- bare Ru(0001) surface, inhibitor layer of acetylacetone (enol) (bound by Hacac → C5H7O2* + ½ H2), 1.57 nm² supercell, coverage of 0.6 molecules/nm²: r2SCAN+rVV10 mean length of the C-Ru bonds to the surface 2.22 Å, mean length of the O-Ru bonds to the surface 2.16 Å, mean Bader charge of a molecule's largest adsorbed fragment -0.68 e, change in the cell's dipole moment from the uninhibited surface (positive if its positive end points outward) 0.55 e Å